{"formula": "Ag1 Ta1 Zn2", "sg": "P4/mmm", "xc": "r²SCAN", "compression modulus [GPa]": 137}